{"compound": "orthorhombic iridium selenide (Ir2Se3)", "space_group": "No. 60", "system": "(0 1 0)-oriented surface, 12.6 Å film", "method": "LAK", "calculated energy gap [eV]": 0.23}
{"compound": "cubic TeZn", "method": "HSE06", "calculated energy gap [eV]": 2.00, "experiment": "band gap 2.26 eV (cubic, 300 K)"}